DFT results

[ωB97X-D3(BJ)] first-order saddle point on the gas-phase ligand-exchange pathway from Al(C₂H₅)₂Cl + Zn(C₂H₅)₂ to Al(C₂H₅)₃ + Zn(C₂H₅)Cl, singlet path: forming Zn–Cl bond length = 4.21 Å, Mayer bond order of the forming Zn-Cl bond = 0.00